potassium hydrogen sulfide (KHS) [No. 11] / HSE06 / computed E_gap: 4.39 eV
Ge₃N₈Sn₃ [No. 166] / r2SCAN / average volume per atom: 11.6 Å^3/atom